Calculated properties

PBE0-D3(BJ)/SMD//B3LYP-D4 gives aqueous-phase scission of the germanium–oxygen bond in GeF3-OGe(OH)3 (a molecular model for GeO2) by the HF2⁻ ion (3 extra explicit H2O, [etchant] = 1 M, associative pathway) (remark: this method missed its lab check; the change with temperature is unreliable) a log10 of the Eyring rate constant per bond (s⁻¹) at 80 °C and 1 M etchant of 6.1.
DLPNO-CCSD(T)/CBS//B3LYP-D4 plus ωB97M-V/SMD solvation gives the aqueous cleavage of the Si-H bond of SiH(NH2)2-H (a cluster model of hydrogen-rich nitride or polysilazane) by water (+3 explicit H2O, pure H2O, associative) (remark: this method missed its lab check; the change with temperature is unreliable; another path, with a much lower barrier, may be taken instead) a log10(k_Eyring/s⁻¹) per bond at 80 °C in pure water of -0.1 and a log10(k_Eyring/s⁻¹) per bond at 160 °C in pure water of 0.9.
LC-ωPBE-D3(BJ)/SMD//B3LYP-D4 predicts that F⁻-induced Si-N bond rupture with NH4⁺ present in the Si(CH3)(NH2)2-NHSiH3 cluster model of SiCN in aqueous media (extra explicit H2O: 3, etchant: 1 mol/L, preassociated, mechanism: associative) (remark: this method missed its lab check; the change with temperature is unreliable; probably overstates the barrier, as another protonated group would leave first; ωB97M-V's Si-N barriers are far below those from measured etch rates) has a log10 of the Eyring rate constant per bond (s⁻¹) at 80 °C and 1 M preassociated etchant of 2.5.
ωB97M-V/SMD//B3LYP-D4 predicts that the hydrolysis of the Si–F bond in Si(SiH3)3–F (a cluster model of halogen-etched silicon) in aqueous solution (+6 explicit H2O, pure H2O, associative) (remark: this method missed its lab check; rough, as its top isn't a saddle) has a log10(k_Eyring/s⁻¹) per bond at 25 °C in pure water of 2.8.
LC-ωPBE-D3(BJ)/SMD//B3LYP-D4 predicts that aqueous-phase scission of the silicon–oxygen bond in Si(OSiH3)(OH)2-OSiH3 (a molecular model for SiO2) by the HF2⁻ ion (6 extra explicit H2O, [etchant] = 1 M, associative pathway) (remark: this method missed its lab check; the change with temperature is unreliable) has a log10 of the Eyring rate constant per bond (s⁻¹) at 80 °C and 1 M etchant of 4.1.
ωB97M-V/C-PCM//B3LYP-D4 gives Si-Cl bond cleavage in Si(SiH3)3-Cl (cluster model of halogen-etched Si) by aqueous HF2⁻ (2 extra explicit H2O, [etchant] = 1 M, associative pathway) (remark: this method missed its lab check; the change with temperature is unreliable; rough, as its top isn't a saddle) a log10 of the Eyring rate constant per bond (s⁻¹) at 80 °C and 1 M etchant of 8.9.
PBE0-D3(BJ)/SMD//B3LYP-D4 predicts that the aqueous cleavage of the Si-Cl bond of Si(SiH3)3-Cl (a cluster model of silicon after a halogen's etch) by acid hydrolysis with H3O⁺ (no further explicit waters, etchant at 1 mol/L, direct path with no adduct) (remark: this method missed its lab check; the change with temperature is unreliable; with so few waters the barrier may be far off) has a log10 of the Eyring rate constant per bond (s⁻¹) at 80 °C and 1 M etchant of -15.5 and a log10 of the Eyring rate constant per bond (s⁻¹) at 160 °C and 1 M etchant of -11.3.
ωB97M-V/SMD//B3LYP-D4 predicts that the oxidation of the Ge-Ge bond in the GeH(SiH3)2-GeH3 cluster (a model for SiGe) by CH3C(O)OOH in aqueous medium (3 additional explicit water molecules, 1 M etchant, single-step oxidation) (remark: this method missed its lab check; B3LYP-D4 and ωB97M-V disagree, so the saddle may be misplaced; probably too high, as this functional overestimates saddles with a long O-O bond; ωB97M-V's barriers for Ge and SiGe are far above those from measured etch rates) has a log10 of the Eyring rate constant per bond (s⁻¹) at 25 °C and 1 M etchant of -13.7 and a log_10 of the second-order transition-state theory rate constant per bond in M⁻¹ s⁻¹ (25 °C, dilute limit) of -13.7.